Computed values

CoTi3Cu4 (P4mm) by revTPSS (remark: doubtful: it includes the strain energy of another functional's geometry) → heat of formation 0.0 eV per atom
NiCoFe$_{14}$ (#139) by GGA-PBEsol → V/N 11 Å^3/atom
AuIr$_{5}$ (#65), biaxial ε$_{∥}$ = +1%, (100) plane by GGA-PBEsol → density of electronic states g(E) within roughly 0.2 eV on either side of the Fermi level 1.291 states/eV per atom, E$_{strained}$ − E$_{unstrained}$ 4.593 meV atom⁻¹, average of the two in-plane principal stresses (tension taken as positive) 5.045 GPa
TlMg$_{2}$SbN$_{4}$ (#31) by SevenNet-l3i5+D3(BJ) (machine-learned potential) → V/N 14 Å^3/atom
AuSrP (#187) by PET-OMat-S (machine-learned potential) (remark: without LO-TO splitting) → ω$_{max}$(Γ) 199 1/cm
CuSc (#221), using the ScAg cell parameters by GGA-PBEsol → density of electronic states g(E) within roughly 0.2 eV on either side of the Fermi level 0.785 states/eV per atom, mean carrier speed at the Fermi energy 4.421 10⁵ m/s, shear modulus (VRH average) 29.41 GPa, VRH Young's modulus 73.07 GPa, elastic stiffness coefficient c$_{11}$ 81.82 GPa, elastic stiffness coefficient c$_{12}$ 29.99 GPa
In$_{4}$Al$_{8}$Fe$_{9}$ (#1), biaxial ε$_{∥}$ = +1.5%, (100) plane by GGA-PBEsol → net magnetization 0.8 μ_B/atom
Cs2AgRhCl6 (Fm-3m) by r²SCAN → heat of formation -1.4 eV per atom
SnGeBi$_{4}$Se$_{8}$, 2D slab, under an in-plane biaxial strain of +2% by HSE06+D3(BJ) → calculated E$_{g}$ 0.0 eV
PdPt$_{2}$Co (#123), spin spiral, turn angle 90° by DFT-LDA → maximum local spin moment 1.564 μ_B
V5IrSi2 (P-4m2) by GGA-PBEsol (remark: without LO-TO splitting) → ω$_{max}$(Γ) 394 1/cm
W2TiS2Se4 (P3m1), -2.4% uniaxial strain along [11-20] by mTASK → density of electronic states g(E) within roughly 0.2 eV on either side of the Fermi level 0.189 states/eV per atom